SrCa3Sb4S8F4 (P1) by r2SCAN+rVV10 -> heat of formation -1.96 eV/atom